monoclinic Nb6C5, (010) biaxial strain, ε = +4.5%
functional: PBE
DOS within ~0.4 eV of EF: 0.355 states/eV per atom